First-principles data

Calculations on the (100) surface of Sr12Ge3SiO8 (I23) with r²SCAN yield a surface energy γ of 0.90 J/m2.